| Compound | Space group | Case | Functional | Remark | Result |
|---|---|---|---|---|---|
| In-Ga-O in the amorphous phase (In:Ga at. ratio 1:5) | - | O atom (bonded to 1 In and 2 Ga; 3.01 Å from the defect) (the higher in coupling of 2 such) at interstitial H (charge -1; as H on metal; nearest metals Ga at 1.5 Å, In at 2.5 Å, Ga at 2.8 Å, Ga at 2.9 Å and Ga at 3.2 Å) | LAK on r2SCAN geometries | such values missed their lab check; a learned potential made the glass; usually not the lowest form at this charge | quadrupole coupling C_Q of ¹⁷O 5.33 MHz |
| baddeleyite-type hafnium oxide | - | interstitial hydrogen atom paired with hafnium-site tungsten, N↑ − N↓ equivalent to 1 μB at q = 0 and 2 μB at q = -1 | HISS | the host also self-traps holes; such values missed their lab check | vertical emission energy if radiative (hole capture at charge -1) 3.77 eV; vertical photoionization energy (hole release from charge 0) 6.57 eV |
| hydroxylated α-Al2O3(0001), with 15.3 bridging OH per nm² | - | band of the bend of OH bonded to two Al (the higher in wavenumber of 2 such; one mode per cell) at the reacting site after the step O-H* + RuCp2 → O-Ru(C5H5)* + CpH, 1.4 nm² cell | PBEsol | such values missed their lab check in r2SCAN+rVV10; the product may have lower forms; less sure, as it couples to atoms that were held | harmonic wavenumber 772 cm-1 |
| perovskite-phase PrAlO₃ | - | zero-stress R3̄c structure, apc ≤ bpc ≤ cpc, single domain, fixed strain, T = 0 K | LDA | not checked against measurements | permittivity between fields of ±1 MV/cm (along b) 22.7; polarization induced by 1 MV/cm (along b) 1.92 μC/cm²; energy density stored at 1 MV/cm (along b) 0.96 J/cm³ |
| bare rhodium (111) substrate | - | gain peak (mostly the O-H stretch of OH bonded to three Rh) in the infrared difference spectrum (after less before, reacting groups only, field normal to the surface, 20 cm-1 line width) of the step H2O → OH* + H* (H2O dissociates at a bond to H), cell area 1.0 nm² | r2SCAN+rVV10 | not checked against measurements; the product may have lower forms | infrared intensity gained (per cell, as that of one line of the same height) 49 km/mol |
| scandium nitride | Fm3̄m | fully relaxed (110)[11̄0] shear deformation | r²SCAN | past the first instability in r2SCAN | distance between the Sc-N neighbours that the load stretches most (at 7% shear strain) 2.339 Å; distance between the Sc-N neighbours that the load stretches most (at 10.5% shear strain) 2.392 Å; distance between the Sc-N neighbours that the load stretches most (at 14% shear strain) 2.451 Å; distance between the Sc-N neighbours that the load stretches most (at 17.5% shear strain) 2.512 Å; distance between the Sc-N neighbours that the load stretches most (at 21% shear strain) 2.578 Å; distance between the Sc-N neighbours that the load stretches most (at 24.5% shear strain) 2.645 Å |
| In-Ga-Zn oxide (amorphous, 2:1:1 metal atomic ratio) | - | O atom (neighbours Ga at 1.85 Å (which has 4 O), Zn at 1.91 Å (4 O), In at 2.23 Å (5 O), In at 2.24 Å (6 O); 3.13 Å from the defect) at an O vacancy (charge +2; the missing O was bonded to 1 In and 2 Ga; nearest metals Ga at 1.7 Å, Ga at 2.2 Å, In at 2.3 Å, Zn at 3.1 Å and In at 3.3 Å) | r²SCAN | not checked against measurements; a learned potential made the glass; includes a lasting rearrangement of the glass; without the cell's charged background, about 0.2 eV higher per unit of positive charge; with the core hole its sign may differ | initial-state O 1s binding-energy shift (relative to its element's mean in the defect-free film) 0.64 eV; initial-state O 1s binding-energy shift (relative to the same atom without the defect) 0.85 eV |
| ordered Hf₀.₅Zr₀.₅O₂ | Pc | hafnium-site gallium paired with oxygen-site fluorine, polar orthorhombic phase, Hf and Zr in alternate (001) planes, charge +1, spin 1/2, on the O site with 2 Hf and 1 Zr at a mean 2.11 Å, about C1 symmetry, nucleus: Hf with 7 O at 2.01 to 2.40 Å, 2.4 Å from the atom with the most spin | HSE06 | a lower, rearranged state exists; the isotropic part lacks core polarization | principal ¹⁷⁷Hf hyperfine value (smallest in size) -9.25 MHz; principal ¹⁷⁷Hf hyperfine value (middle in size) -9.79 MHz; principal ¹⁷⁷Hf hyperfine value (largest in size) -11.5 MHz |
| elementary step Ir(acac)3* → Ir(acac)2* + acac* on Ir(111) with 3.7 NH nm⁻² preadsorbed | - | 1.61 nm² cell, acac: acetylacetonate | rev-vdW-DF2 | the layer has a lower arrangement that the search missed; the search may have missed a lower arrangement of the layer | zero-point correction to the forward barrier -0.09 eV |
| β-Si₃N₄(0001) with OH and NH coverages of 6.0 and 6.0 nm⁻² | - | band of the symmetric Hf-N stretch of N bonded to two C and Hf (mixed with the rock of CH3 bonded to N; symmetric N-C stretch of CH3 bonded to N; one mode per cell) at the reacting site after the step O-H* + Hf(NMe2)4 → O-Hf(NMe2)3* + HNMe2, cell area 1.5 nm² | rev-vdW-DF2 | the product may have lower forms | mean length of the stretching bonds 2.022 Å |
| Zr at the coincidence interface of Rh(111) with Ti-terminated TiN(111) | - | most stable site, one solute atom per 1.00 nm², matched at 16:13 surface cells, rotated by 13.9°, TiN strained by -0.4% and -0.4% | r²SCAN | an idealized interface, with no sites tried inside the TiN | shortest Zr-Rh distance from the solute 2.69 Å; Bader charge of the Zr solute 1.71 e; Hirshfeld magnetic moment of the Zr solute 0.00 μB; Voronoi volume of the Zr solute 14.5 Å³ |
| beta-gallium oxide | C2/m | gallium self-interstitial paired with oxygen-site sulfur, charge +3, on the Ga site with 4 O at 1.84 to 1.87 Å and the O site with 3 Ga at 1.84 to 1.94 Å, atom: O with 4 Ga at 1.90 to 2.15 Å, 1.9 Å from the defect | HSE06 ΔSCF on r2SCAN geometries | such values missed their lab check | core-level O 1s binding-energy shift (relative to the same site in the perfect crystal) 1.87 eV; core-level O 1s binding-energy shift (relative to the mean over O's sites in the perfect crystal) 1.64 eV |
| BCl₃ on AlN(101̄0) with each top-layer Al capped by one F and each top-layer N by one H | - | coverage 1.08 per nm², reacted: split into BFCl2 (with F from the surface, unbound) and Cl (on Al), 1 B-Cl bond opened | r2SCAN+rVV10 | not checked against measurements; other products may be lower | reactive adsorption energy from the gas (negative if exothermic) -0.80 eV |
| one H₂ molecule on free-standing monolayer 1H-MoTe₂ with a single Te vacancy in the top face | - | physisorbed on the top face, at its minimum | HSE06-D3(BJ) on r2SCAN+rVV10 geometries | the molecule can also react with the sheet | computed gap between the filled and empty levels at Γ (in a periodic sheet of 62 atoms) 1.37 eV |
| cleavage of the Ti–O bond by HF in water for the Ti(OH)₃-OTi(OH)₃ cluster model of TiO₂ | - | 2 additional explicit water molecules, 1 M etchant, pathway in which the metal first binds the incoming group | r2SCAN-D4/SMD//B3LYP-D4 | this method missed its lab check; the metal has fewer neighbors than in many solids, so may react far more easily than its film; the metal may hold too few waters; ωB97M-V's barriers on metals are below measured ones; forms with a further bridge, which can be much lower, were left out | Gibbs energy barrier at 25 °C (largest rise from the reactants or any minimum reached first) 57.1 kJ/mol; log10 of the Eyring rate per bond in s⁻¹ (25 °C, 1 mol/L of etchant) 2.8 |
| gas-phase protolysis Rh(EtCp)(chd) + HBr → Rh(chd)Br + EtCpH | - | EtCpH: 1-ethylcyclopentadiene, chd: 1,3-cyclohexadiene | transition-state theory with Eckart tunneling on PW6B95-D3(BJ)//ωB97X-D3(BJ) | the same calculation in ωB97M-V missed its lab check on rates | log10 of the rate constant in cm³ molecule⁻¹ s⁻¹ (100 °C, high-pressure limit) -22.1; log10 of the rate constant in cm³ molecule⁻¹ s⁻¹ (200 °C, high-pressure limit) -20.3; log10 of the rate constant in cm³ molecule⁻¹ s⁻¹ (300 °C, high-pressure limit) -19.2; log10 of the rate constant in cm³ molecule⁻¹ s⁻¹ (400 °C, high-pressure limit) -18.4 |
| single CH₄ molecule on freestanding single-layer h-BN with a 13-atom pore of the three rings around one B, its 9 edge atoms each terminated by one H | - | in its physisorption well on the way in | r2SCAN+rVV10 | - | distance of its centre of mass from the sheet's mid-plane 1.03 Å; lateral distance of its centre of mass from the defect's centre 0.08 Å; Bader charge of the molecule 0.00 e; shortest distance from the molecule's H to the sheet's H 2.42 Å; shortest distance from the molecule's C to the sheet's H 3.06 Å; longest C-H bond length in the molecule 1.092 Å |
| Cl diffusion along the Σ13 (510)[001] symmetric tilt grain boundary in fcc Cu | - | - | PBEsol | the same calculation in r2SCAN missed its lab check | activation energy including any defect formation (along [001]) 0.89 eV; activation energy including any defect formation (along [1-50]) 2.20 eV; activation energy in the easiest direction minus the bulk's -0.70 eV; activation energy in the easiest direction minus the bulk's, plus the segregation energy -2.15 eV |
| Ni3Si | Pm-3m | P trapped at a vacancy of Si | r²SCAN | not checked against measurements; the small cell strains the interstitial, raising its energy | log10 of the vacancies per host atom needed to trap half of the P (100 °C) -81.7; log10 of the vacancies per host atom needed to trap half of the P (400 °C) -45.3; log10 of the vacancies per host atom needed to trap half of the P (800 °C) -28.5 |
| W at the coincidence interface of Cu(111) with Ru(0001) | - | substituting for Cu 3.2 Å from the interface plane, one solute atom per 0.72 nm², matched at 13:12 surface cells, rotated by 16.1°, Ru strained by -2.7% and -2.7% | r²SCAN | not checked against measurements; an idealized interface, with no sites tried inside the Ru | segregation energy from a substitutional site in bulk Cu (negative if bound) -0.32 eV |
| O vacancy with added H near the amorphous HfO₂/amorphous Al₂O₃ interface | - | in the amorphous HfO₂, 5.5 Å away from interface 1 | TASK | one site in one model; the passivant doesn't stay bonded at the defect; includes a wider rearrangement of the stack; an unsure charge correction; the same calculation in HSE06 missed its lab check | transition level above valence band of amorphous HfO2 (+3/+1) 2.63 eV |
| a 5-atom Ti cluster on bare rutile TiO2(110) | - | lowest form found, unreacted with the surface | r2SCAN+rVV10 | this method missed its lab check; rests on an intact structure that is metastable against reacting with the surface; depends on the slab's thickness | energy per atom relative to the bulk metal 0.01 eV; binding energy per atom against free atoms (positive if bound) 4.86 eV; energy to split into adsorbed clusters of 3 and 2 atoms -0.38 eV |
| Ga-Zn-O in the amorphous phase (Ga:Zn at. ratio 2:1) | - | O atom (neighbours Ga at 1.91 Å (which has 3 O), Zn at 1.94 Å (4 O), Zn at 2.11 Å (4 O), Zn at 2.13 Å (4 O); 2.37 Å from the defect) at an O vacancy (charge 0; the missing O was bonded to 2 Ga and 1 Zn; nearest metals Ga at 1.4 Å, Ga at 1.5 Å, Zn at 2.1 Å, Zn at 3.1 Å and Ga at 3.1 Å) | HSE06 ΔSCF on r2SCAN geometries | not checked against measurements; a learned potential made the glass | core-level O 1s binding-energy shift (relative to its element's mean in the defect-free film) -0.11 eV |
| the aqueous cleavage of the Si-Si bond of SiF2-Si on an edge of a ten-atom cage cut from silicon and capped with H, as on a (100) face (a cluster model of silicon) by OH⁻ with N(CH3)4⁺ | - | 3 further explicit waters, etchant at 1 mol/L, its parts already together, associative path | ωB97M-V/C-PCM//B3LYP-D4 | this method missed its lab check; rough, as its top isn't a saddle | Gibbs energy barrier at 25 °C (largest rise from the reactants or any minimum reached first) 40.4 kJ/mol; log10 of the Eyring rate per bond in s⁻¹ (25 °C, 1 mol/L of preassociated etchant) 5.7 |